First-principles data

WRuO4 in Cmmm, +1% biaxial strain in the (010) plane / DFT-PBEsol / lattice constant a 6.825 Å / lattice constant b 6.804 Å / lattice constant c 2.807 Å / density 8.891 g/cm³ / mean distance to the nearest neighbour 1.964 Å / shortest distance from Ru to its first shell of neighbours 1.989 Å
rutile HfO2 in P42/mnm, at 6 GPa / DFT-PBEsol / lattice constant a 4.763 Å / lattice constant c 3.182 Å / density 9.685 g/cm³ / mean distance to the nearest neighbour 2.053 Å / mean distance from the Hf site to its 6 nearest neighbours 2.060 Å [measured: HfO2 (phase not stated) at ambient pressure: density 10.1 g/cm³]
Fe4Co8ZnGe3 in R-3m / DFT-PBE / lattice constant a 4.050 Å / lattice constant c 39.66 Å
Pb5S2Se3 in C2/m / DFT-PBEsol / lattice constant a 14.12 Å / lattice constant b 4.260 Å / lattice constant c 10.43 Å / density 8.131 g/cm³ / mean distance to the nearest neighbour 2.984 Å / β of the conventional cell 119.5 °
Ga3Al4PAs6 in Cm / DFT-PBE / lattice constant a 13.38 Å / lattice constant b 4.036 Å / lattice constant c 12.10 Å / density 4.077 g/cm³ / mean distance to the nearest neighbour 2.455 Å / β of the conventional cell 95.74 °
Si3P4 in I-43d / DFT-PBE / lattice constant a 8.079 Å / density 2.622 g/cm³ / mean distance to the nearest neighbour 2.277 Å / shortest distance from Si to another atom 2.277 Å
Hf6Co7Ga16 in Fm-3m / DFT-PBE / lattice constant a 12.03 Å
Cu7Al2Ga2 in P-6m2, +3% uniaxial strain along [1-100] / DFT-PBE / lattice constant a 4.235 Å / lattice constant c 10.07 Å / density 6.936 g/cm³ / mean distance to the nearest neighbour 2.448 Å / shortest distance from Ga to its first shell of neighbours 2.421 Å / longest distance from Ga to its first shell of neighbours 2.945 Å